Computed values

| formula | space group | case | functional | remark | change in the work of rigid separation from the pure host value, per nickel atom [eV] | critical stress σ_c for rigid cleavage, estimated at the r²SCAN peak-stress opening [GPa] | estimated change in peak cohesive stress (σ_max − σ_max,pure)/σ_max,pure at the r2SCAN peak-traction opening [%] |
|---|---|---|---|---|---|---|---|
| N1 Ti1 | Fm-3m | (100) cleavage through a layer of substitutional Ni on Ti sites, Ni sheet, 2.79 per nm² or 1 per 4 primitive cells of the plane, charge-balanced cell, separation between atomic planes 2.12 Å apart, outermost atoms Ti and N on either side | PBEsol on rescaled r2SCAN geometries | not checked against measurements | -0.22 | 31.7 | -5.4 |